PBEsol run on SrRh₂Zn, (112̄0)-oriented film, slab thickness of about 11 Å, indexed in the ordered cell, Rh atoms nearest the surface replaced with Ir finished: mean density of states in a window of roughly ±0.2 eV centred on EF = 0.884 states/eV per atom
r2SCAN run on Y2Zn3 (space group Cmcm) finished: mean atomic volume = 21.4 Å³ per atom
PBEsol run on Cs₃TlK₄S₄ (space group Pm) finished: energy at which optical absorption first reaches 10 per micrometre = 2.528 eV, optical reflectivity at a wavelength of 589 nm = 19.87 %, n at 589 nm = 2.608, imaginary refractive index (589 nm) = 0.004, n at 193 nm = 1.398, imaginary refractive index (193 nm) = 1.004
r2SCAN run on (112̄0) CrZrCN surface (space group R3m), thickness t = 9.4 Å (remark: not the ground state; doubtful) finished: WF = 3.13 eV
PBEsol run on Ba₂TiRuO₆ (space group Cmmm), Cs incorporated on the Ba sublattice (Cs_{Ba}), on 1 of 6 sublattice sites (remark: doubtful: it relaxed to a cell whose proportions differ from the given one's by over 8%) finished: substitution energy = 4.22 eV
rVV10 run on CaSb2F12 (space group P-1) finished: formation energy from the elements = -2.68 eV/atom
PBEsol run on Mo₂W₃Al (space group Cm) finished: bulk modulus B = 260 GPa
BEEF-vdW run on In₂Ga₄PAs₅ (space group P3m1), Pb incorporated on the In sublattice (Pb_{In}) (next to 1 As and 3 P), 25% Pb doping (remark: doubtful) finished: net spin magnetization integrated over the cell = 0.441 Bohr magnetons, maximum site-projected spin moment = 0.088 Bohr magnetons
HSE06 run on (100) La₃CoBi surface (space group I4/mcm), thickness t = 7.4 Å finished: computed bandgap energy = 0.00 eV
SevenNet-0 (machine-learned potential) run on Hf2AgCu (space group P4mm), Ni substituting for Ag, 1 in 8 finished: substitution energy = -0.18 eV
LDA run on (001) KGaSe₂ surface (space group C2/c), thickness t = 21.4 Å (remark: doubtful: it includes the strain energy of another functional's geometry) finished: surface energy = 0.40 J m⁻²
OFR2 run on (111) PdZn₃ surface (space group Pm3̄m), thickness t = 8.8 Å finished: surface energy = 1.05 J m⁻²
LDA+U run on Co2P2O7 (space group C2/m), (110) surface, 10.0 Å film finished: magnetization M = 0.55 Bohr magnetons per atom
optPBE-vdW run on CsCr₅Se₈ (space group C2/m), neutral Cr self-interstitial (Crᵢ), 28-atom supercell, referenced to the pure elements (remark: doubtful: it includes the strain energy of another functional's geometry) finished: defect formation enthalpy ΔHf = 1.60 eV
r2SCAN run on CaZnGa3 (space group I-4m2), (100) surface, 4.2 Å film finished: computed bandgap energy = 0.00 eV
HSE06+D3 run on NbPo₂H (space group R3m) finished: computed bandgap energy = 1.01 eV
SevenNet-0 (machine-learned potential) run on (112̄0) Ag₄Cu₃Al surface (space group R3m), thickness t = 5.6 Å finished: surface energy = 0.96 J m⁻²
HSE12s run on Rh2Sn3 (space group P63/mmc), (11-20) surface, 6.3 Å film (remark: doubtful: it includes the strain energy of another functional's geometry) finished: surface energy = 1.21 J m⁻²
BEEF-vdW run on (010) CaY₅Se₆ surface (space group C2/m), thickness t = 18.1 Å finished: WF = 3.16 eV
HSE06 run on Fe2TlSe2 (space group I4/mmm), (100) surface, 5.4 Å film finished: mean density of states in a window of roughly ±0.2 eV centred on EF = 0.220 states/eV per atom, DOS spin polarization near EF = -81.31 %, maximum site-projected spin moment = 3.302 Bohr magnetons
HSE06 run on WRh₃ (space group Pm3̄m) finished: computed bandgap energy = 0.00 eV
vdW-DF3-opt2 run on Sc2TiRu3Si3 (space group Amm2) (remark: doubtful: it includes the strain energy of another functional's geometry) finished: formation energy from the elements = -0.90 eV/atom
PET-OMat-S (machine-learned potential) run on (100) AuSnSb₂ surface (space group Cmmm), thickness t = 5.9 Å finished: surface energy = 0.20 J m⁻²
HSE06+D3(BJ) run on Hf₂PSe₂ (space group R3̄m) finished: mean density of states in a window of roughly ±0.4 eV centred on EF = 0.237 states/eV per atom